According to r2SCAN, Li2Ag2Sn2SbAs3 in Fmm2 has a theoretical electronic band gap of 0.00 eV.